First-principles data

At the MACE-MPA-0 (machine-learned potential) level, Ta5Pt3 [No. 65] shows a VRH shear modulus G of 58.04 GPa, an E_VRH of 160.5 GPa, a Hill-averaged Poisson ratio of 0.383, a polycrystalline longitudinal elastic wave velocity vl of 4.076 km/s, a polycrystalline transverse sound velocity of 1.776 km/s and an elastic Debye temperature θD of 233.1 K.

According to PET-OMAD-S+D3(BJ) (machine-learned potential), Mg2Cd2STe3 [Cm] has a VRH shear modulus G of 12.43 GPa, an E_VRH of 34.13 GPa, a Hill-averaged Poisson ratio of 0.372, a polycrystalline longitudinal elastic wave velocity vl of 3.571 km/s, a polycrystalline transverse sound velocity of 1.609 km/s and an elastic Debye temperature θD of 174.4 K.

According to r²SCAN, Pb2Ta15O32 [No. 148] (remark: doubtful: the cell is unstable against strain in DFT) has a VRH shear modulus G of 31.85 GPa, an E_VRH of 87.90 GPa, a stiffness matrix element C11 of 238.9 GPa, a stiffness matrix element C12 of 64.93 GPa, a stiffness matrix element C13 of 81.77 GPa and a stiffness matrix element C33 of 170.4 GPa.

At the MACE-MPA-0 (machine-learned potential) level, Co2CuAgAl4 [C222] shows a VRH shear modulus G of 62.18 GPa, an E_VRH of 163.5 GPa, a max. Γ phonon freq. (computed cell) of 439.9 cm^-1, an enthalpy of mixing ΔH_mix from the Cmme end members CoCuAl2 and CoAgAl2 of 10.18 meV atom⁻¹, a Hill-averaged Poisson ratio of 0.314 and a polycrystalline longitudinal elastic wave velocity vl of 6.059 km/s.

According to SevenNet-0 (machine-learned potential), ordered Mg0.5Zn0.25Cd0.25S [No. 8] has a VRH shear modulus G of 21.81 GPa, an E_VRH of 58.01 GPa, a max. Γ phonon freq. (computed cell) of 320.5 cm^-1, an enthalpy of mixing ΔH_mix from the P1 end members MgZnS2 and MgCdS2 of 6.574 meV atom⁻¹, a Hill-averaged Poisson ratio of 0.330 and a polycrystalline longitudinal elastic wave velocity vl of 5.190 km/s.

At the SevenNet-0+D3(BJ) (machine-learned potential) level, LaLuO2Bi2S4 [No. 74] shows a VRH shear modulus G of 24.08 GPa, an E_VRH of 65.21 GPa, a max. Γ phonon freq. (computed cell) of 570.9 cm^-1, an enthalpy of mixing ΔH_mix from the P4/nmm end members LuOBiS2 and LaOBiS2 of 6.504 meV atom⁻¹ and a Hill-averaged Poisson ratio of 0.354.

At the MACE-MPA-0 (machine-learned potential) level, ordered PbSbO2I0.5Cl0.5 [No. 38] shows a VRH shear modulus G of 9.27 GPa, an E_VRH of 25.74 GPa, a max. Γ phonon freq. (computed cell) of 531.9 cm^-1, an enthalpy of mixing ΔH_mix from the Cmcm end members PbSbO2I and PbSbO2Cl of 9.090 meV atom⁻¹, a Hill-averaged Poisson ratio of 0.389 and a polycrystalline longitudinal elastic wave velocity vl of 2.733 km/s.

At the SevenNet-l3i5 (machine-learned potential) level, Ag4Cu5 [P3m1] shows a VRH shear modulus G of 30.33 GPa, an E_VRH of 83.53 GPa, a stiffness matrix element C11 of 170.1 GPa, a stiffness matrix element C12 of 99.28 GPa, a stiffness matrix element C13 of 77.90 GPa and a stiffness matrix element C33 of 170.8 GPa.